vdW-DF3-opt2 predicts that a neutral Ge vacancy (site 3 of 9) in Ge9Si5 (space group Cm) (42-atom cell, Si-rich) (remark: doubtful: it includes the strain energy of another functional's geometry) has a formation energy of 2.81 eV.

r2SCAN+SOC predicts that the (110) surface of RuPd5GeSi2 (space group Amm2) (3.5 Å film) has an electronic DOS in a window of about ±0.2 eV centered on the Fermi energy of 0.419 states/eV per atom.

PBEsol gives the hexagonal Ti₄BiN₂S(11-20) surface (space group P-6m2) (film thickness 8.0 Å) a computed energy gap of 0.00 eV.

AM05 gives Liᵢ× in tetragonal Ba₃Sc₂O₇ (space group I4/mmm) (calculated in a cell of 60 atoms) (remark: doubtful: a missing or small moment may come from starting with too little spin, or none) an electronic DOS in a window of about ±0.4 eV centered on the Fermi energy of 0.907 states/eV per atom.

r2SCAN predicts that Mo2SeTe3 (space group P2/m) has a computed energy gap of 0.76 eV.

r2SCAN+SOC gives Nb_Ta in monoclinic Zr₂TaWC₄ (space group P2/m) (substitution level 1/4) (remark: doubtful: it includes the strain energy of another functional's geometry) an energy of substitution of 0.14 eV.

r2SCAN predicts that V_Hg× in cubic NaBaHgBi (space group F-43m) (32-atom cell, μi = μi(pure element)) has a formation energy of 0.32 eV.

vdW-DF-C09 gives a sheet of AlIn2Se3 (space group P1) (2 layers) a computed energy gap of 1.54 eV.